Calculated properties

Crystal	Space group	System	Method	Fe–neighbour distance averaged over the 15 closest atoms [Å]
MnFeCo2Si2	Pmc2_1	periodic 1/1 multilayer	DFT (PBEsol)	2.680